- InGa3N3As in Cm: PBEsol volume 15 Å³/atom
- SrH2PbO2Br2 in Cm: HSE06 calculated band gap 4.2 eV